{"compound": "PtSi(111) slab", "space_group": "Pnma, orthorhombic", "system": "outer planes as cut: Pt/Si/Si/Pt at depths of 0.0/0.1/0.2/0.3 Å, axes: 5.7 × 3.6 × 6.0 Å", "method": "rev-vdW-DF2", "remark": "not checked against measurements", "surface energy per unit area [J/m²]": 1.53}
{"compound": "free pair of neutral strontium and tungsten atoms", "system": "lowest unrestricted SCF solution located", "method": "scalar-relativistic r2SCAN", "remark": "spin-contaminated, so the true ground state's may differ", "number of spin-up minus spin-down electrons with the atoms 1.5 Å apart": 0.00, "number of spin-up minus spin-down electrons with the atoms 1.6 Å apart": 0.00, "number of spin-up minus spin-down electrons with the atoms 1.8 Å apart": 0.00, "number of spin-up minus spin-down electrons with the atoms 2.4 Å apart": 4}
{"compound": "diamond cubic Si", "space_group": "Fd-3m, cubic", "system": "C at an interstitial site (C_i)", "method": "DD-RSH-CAM", "remark": "a lower state may be missing; this method missed its lab check", "most positive thermodynamically stable charge state [e]": 1}
{"compound": "free pair of neutral technetium and iodine atoms", "system": "CM-frame energies, classical scattering off the repulsive wall of the lowest electronic state found", "method": "scalar-relativistic r2SCAN", "remark": "not checked against measurements", "σMT(E = 100 eV) [Å²]": 5.55, "σMT(E = 300 eV) [Å²]": 3.54, "σMT(E = 1000 eV) [Å²]": 1.95, "σMT(E = 3000 eV) [Å²]": 1.06}
{"compound": "bare NiSi(010), in the setting Pnma, whose b is the shortest axis", "system": "surface Si atom (bonded to 4 Ni and Si, and to Cl of the adsorbate; 0.1 Å above the adsorbate-free surface's top heavy atom; one of 2 alike) beside reacted Cl2 (split into 2 × Cl (on Si)), coverage 0.89 per nm²", "method": "RPBE ΔSCF on r2SCAN+rVV10 geometries", "remark": "its lab check passed, but had no case like this; the thin slab distorts; the surface is metastable, as it has a lower form; other products may be lower", "Si 2p3/2 core-level binding energy (CLBE, Fermi-level reference, aligned to one measured peak) [eV]": 99.89, "Si 2p3/2 binding energy shift relative to the substrate peak [eV]": 0.22}
{"compound": "conversion of the ring substituent CH(CH3)2 to C(CH3)2 in adsorbed cyclo[C(CH(CH3)2)CHCHC(CH2)CHCH] by O*, with formation of OH*, on Ru(0001)", "method": "r2SCAN+rVV10//rev-vdW-DF2", "remark": "not checked against measurements", "energy of reaction with all species adsorbed separately [eV]": 0.44}
{"compound": "interstitial Al in amorphous Ru70Ta30", "system": "atom relaxed after insertion at the largest voids, unweighted mean over sites", "method": "PBEsol on r2SCAN geometries", "remark": "the same calculation in r2SCAN missed its lab check; a learned potential made the glass; single hops understate the barrier to diffusion", "energy barrier of the most facile single hop [eV]": 1.35}
{"compound": "aqueous [MoOCl2(H2O)3] complex", "system": "distorted octahedral coordination, spin singlet", "method": "B3LYP-D4/C-PCM with no outer waters", "bond length d(Mo-Cl) [Å]": 2.455, "length of the terminal Mo–oxo bond [Å]": 1.676, "shortest molybdenum–water bond length [Å]": 2.125, "d_max(Mo–OH2) [Å]": 2.405}
{"compound": "clean TiN(100)", "system": "reaction HfCl4 → HfCl3* + Cl* at a full inhibitor layer of aniline (bound by aniline → C6H6N* + ½ H2; 4.5 per nm²), less one molecule per cell,, 1.78 nm² supercell", "method": "optB88-vdW//r2SCAN+rVV10", "remark": "not checked against measurements; from a constrained structure, not a true saddle; the top may be a constrained point on the way into the layer", "energy of the transition state with respect to the separated reactants [eV]": -0.29, "change in transition-state energy on inhibition, inhibited minus uninhibited, most favourable site on each surface [eV]": 1.55}
{"compound": "amorphous InGaZnO4 of low density (4.75 g/cm³)", "system": "O atom (bonded to 1 In and 3 Zn; 3.31 Å from the defect) at an O vacancy (charge 0; the missing O was bonded to 3 In; nearest metals In at 1.7 Å, In at 1.9 Å, In at 2.0 Å, Zn at 3.1 Å and Zn at 3.4 Å)", "method": "LAK on r2SCAN geometries", "remark": "such values missed their lab check; a learned potential made the glass", "¹⁷O quadrupolar coupling constant C_Q [MHz]": 2.56}
{"compound": "BH2N(CH3)2* → BHN(CH3)2* + H* on Mo(110)", "method": "optB88-vdW//rev-vdW-DF2", "remark": "not checked against measurements", "energy of reaction with all species adsorbed separately [eV]": 0.05}
{"compound": "otherwise adsorbate-free Si(001)-(2×1)", "system": "reaction H* + H* → H2(g) (recombinative desorption) at the two atoms of one dimer (Si-H and Ge-H), 2.36 nm² surface cell", "method": "transition-state theory on r2SCAN+rVV10", "remark": "this method missed its lab check on barriers; a higher saddle may lie on the way; other bonds change too; the surface rearranged as it relaxed", "log10 of k in 1/s for the activated step at a temperature of 400 °C": -1.2, "log10 of k in 1/s for the activated step at a temperature of 600 °C": 2.2, "log10 of k in 1/s for the activated step at a temperature of 800 °C": 4.3, "log10 of k in 1/s for the activated step at a temperature of 1000 °C": 5.8}
{"compound": "wurtzite AlN", "system": "Al-site As (As_Al), uncharged", "method": "HSE06", "As-N bond length (3 nearest N atoms) [Å]": 1.92, "As–N stretching force constant for the 3 nearest N neighbors [eV/Å²]": 10.0, "d(As–N) for the 4th nearest N atom [Å]": 2.69, "spring constant along the line from arsenic to the 4th closest nitrogen atom [eV/Å²]": 0.6}
{"compound": "five-coordinate site of α-AlF3(01-12)", "system": "ligand transfer F* + SnCl4 → Cl* + SnFCl3, which hands Cl to a top Al atom (originally bonded to 5 F), 1.92 nm² surface cell", "method": "ωB97M-V//r2SCAN+rVV10", "remark": "r2SCAN+rVV10 missed its lab check on barriers; a higher saddle may lie on the way; no saddle was found; the ligand ends on another atom", "overall activation energy with desorption included, taken as the largest climb from any state to a later one [eV]": 2.04}
{"compound": "cubic NiAs2", "system": "at the r2SCAN equilibrium geometry", "method": "PBEsol", "G/A (ballistic) across (001) [×10¹⁵ S/m²]": 0.269, "G/A (ballistic) across (110) [×10¹⁵ S/m²]": 0.269, "G/A (ballistic) across (111) [×10¹⁵ S/m²]": 0.269}
{"compound": "aqueous-phase splitting by the HF2⁻ ion of the In–N linkage in the [In(OH)3–NH2]⁻ cluster representing InN at high pH", "system": "explicit solvation by 3 further H2O, 1 mol dm⁻³ etchant, mechanism in which the metal first coordinates the new ligand", "method": "LC-ωPBE-D3(BJ)/SMD//B3LYP-D4", "remark": "this method missed its lab check; continuum solvation is poor at so high a charge; includes the metal's uptake of water; the metal may hold too few waters", "product-complex free energy at 25 °C, referenced to the free reactants [kJ mol⁻¹]": -52.9}